First-principles data

NH<sub>2</sub>/NH-terminated β-Si<sub>3</sub>N<sub>4</sub>(0001) (6.0 NH<sub>2</sub> nm⁻², 6.0 NH nm⁻²), gain peak (mostly the scissor of NH2 bonded to two Si) in the infrared difference spectrum (after less before, reacting groups only, field normal to the surface, 20 cm-1 line width) of the step N-MoF5* + NH3 → N-MoF4(NH2)* + HF (earlier: MoF6 binds at N-H and loses F as HF; one surface proton had also moved), 1.5 nm² supercell by r²SCAN+rVV10 (remark: such values missed their lab check in r2SCAN+rVV10; the product may have lower forms) => harmonic normal-mode frequency 1576 cm⁻¹
gaseous zirconium tetraiodide (ZrI4), I atom (bonded to Zr; one of 4 alike), free gas-phase molecule by r²SCAN+rVV10 => d_I-Zr 2.69 Å